First-principles data

DFT (PBEsol) gives monoclinic ordered CdSe$_{0.25}$S$_{0.25}$Te$_{0.5}$ (space group Pm, no. 6) an energy relative to the composition-weighted average of Cd$_{2}$STe and Cd$_{2}$SeTe in their P3m1 forms of -0.165 meV per atom.